{"formula": "tetragonal AlInCaSe4", "sg": "No. 82", "case": "(100)-plane biaxial strain: +2%", "xc": "HSE", "lattice parameter c [Å]": 9.692, "volumetric mass density [g/cm³]": 3.858, "average nearest-neighbor distance [Å]": 2.491, "minimum distance from In to its nearest neighbors [Å]": 2.591, "maximum first-shell bond length around indium [Å]": 2.598, "strain perpendicular to the (100) plane [%]": -1.574}
{"formula": "triclinic C10H12N2O4", "sg": "No. 2", "xc": "TASK", "remark": "doubtful", "hole effective mass (harmonic mean over directions) [m_e]": 2.094}
{"formula": "tetragonal SnZrSe2S2", "sg": "No. 81", "case": "(110)-plane biaxial strain: +2.4%", "xc": "GLLB-SC", "effective mass of electrons [m_e]": 0.63}
{"formula": "zincblende BeTe", "case": "under uniaxial strain of +1.2% in the [110] direction", "xc": "GGA-PBEsol", "hole effective mass (harmonic mean over directions) [m_e]": 0.281, "elastic strain energy [meV atom⁻¹]": 0.914, "uniaxial normal stress (compression negative) [GPa]": 1.222}
{"formula": "tetragonal Ag4Au", "sg": "No. 87", "xc": "SevenNet-l3i5 (machine-learned potential)", "bulk modulus [GPa]": 102}
{"formula": "K3VTe4", "sg": "I-43m", "xc": "evGW@r2SCAN", "calculated band gap Eg [eV]": 2.60}
{"formula": "tetragonal GaAlCo2Ta8", "sg": "No. 89", "case": "(001)-plane biaxial strain: -1%", "xc": "GGA-PBEsol", "volume [A^3/atom]": 15.8}
{"formula": "tetragonal Sr3Ge2O7", "sg": "No. 139", "case": "+3% uniaxial deformation along [110], cell otherwise fixed", "xc": "r²SCAN", "hole effective mass (harmonic mean over directions) [m_e]": 1.499, "elastic strain energy [meV atom⁻¹]": 9.130, "uniaxial normal stress (compression negative) [GPa]": 8.139}